crystal & symmetry & system & functional & remark & ²⁹Si isotropic hyperfine coupling constant [MHz] & b(²⁹Si) (A∥ = a + 2b) [MHz] \\
\hline
3C-SiC & F-43m & V(C)–P(Si) pair, 3C polytype, charge +2, spin 1/2, about C3v symmetry, nucleus: Si with 4 C at 1.88 to 1.91 Å, 6.27 Å from the atom with the most spin, mean of 3 alike & DD-PBE0 on HSE06 geometries & the isotropic part lacks core polarization & -3.40 & -0.76 \\